Q: What does r2SCAN+D3(BJ)-ATM give for Ag substituting for Mg in Ba2MgAl2As4 (space group P-1) (1 in 4) (remark: doubtful)?
A: The substitution energy is 1.89 eV.

Q: What does LDA give for substitutional arsenic on the phosphorus site (next to 3 Al and 1 Ga) in AlGa2PSb2 (space group #1) (sublattice concentration 1/6) (remark: doubtful: it includes the strain energy of another functional's geometry)?
A: The substitution energy is 0.07 eV.

Q: What does HSE06 give for substitutional arsenic on the phosphorus site in Cu3PSe4 (space group #121) (sublattice concentration 1/4)?
A: The substitution energy is 0.22 eV.

Q: What does vdW-DF-C09 give for substitutional iridium on the cobalt site in CoNiSnZr (space group #216) (sublattice concentration 1/8) (remark: doubtful: it includes the strain energy of another functional's geometry)?
A: The substitution energy is -0.31 eV.

Q: What does HSE06 give for substitutional platinum on the silver site (site 4 of 4) in Ag4Ge2HgS7 (space group #9) (sublattice concentration 1/8) (remark: doubtful: it includes the strain energy of another functional's geometry)?
A: The substitution energy is 1.44 eV.

Q: What does optB88-vdW give for Sn substituting for Al (site 4 of 4) in WMoCuAl9 (space group P312) (1 in 27) (remark: doubtful: it includes the strain energy of another functional's geometry)?
A: The substitution energy is 1.39 eV.

Q: What does r2SCAN+SOC give for substitutional zinc on the lithium site in AsCuLi2 (space group #164) (sublattice concentration 1/36) (remark: doubtful: it includes the strain energy of another functional's geometry)?
A: The substitution energy is 1.79 eV.

Task: estimate the PET-OMat-S (machine-learned potential) result for substitutional zirconium on the niobium site in Ba3Nb2O9Sr (space group #164) (sublattice concentration 1/4).
Answer: substitution energy 0.05 eV

Task: estimate the PBEsol result for substitutional arsenic on the tellurium site in Hg4S2SeTe (space group #121) (sublattice concentration 1/4).
Answer: substitution energy 0.89 eV

Task: estimate the LDA result for Hf substituting for Sr in BaSr2Pd (space group Cmcm) (1 in 12) (remark: doubtful: it includes the strain energy of another functional's geometry).
Answer: substitution energy 1.65 eV

Task: estimate the HSE06 result for substitutional tungsten on the molybdenum site in HfMoN3Zr (space group #186) (sublattice concentration 1/8).
Answer: substitution energy 0.08 eV

Q: What does rev-vdW-DF2 give for Ba substituting for K in KNaCd2Sb2 (space group P-3m1) (1 in 4) (remark: doubtful: it includes the strain energy of another functional's geometry)?
A: The substitution energy is -1.06 eV.

Q: What does r2SCAN give for C substituting for N (site 3 of 4) in Y3Sc3In2N8 (space group R-3m) (1 in 24)?
A: The substitution energy is 3.48 eV.

Q: What does HSE06 give for Ag substituting for Mg (next to 8 Mg and 6 Zn) in Mg4Zn3 (space group R-3) (1 in 16)?
A: The substitution energy is -0.61 eV.

Q: What does PBEsol give for substitutional fluorine on the oxygen site (next to 4 Mg and 2 Ni) in MgNiO2 (space group #47) (sublattice concentration 1/24)?
A: The substitution energy is 0.34 eV.

Q: What does AM05 give for substitutional mercury on the gallium site in As3GaHf2 (space group #115) (sublattice concentration 1/8) (remark: doubtful: it includes the strain energy of another functional's geometry)?
A: The substitution energy is 1.18 eV.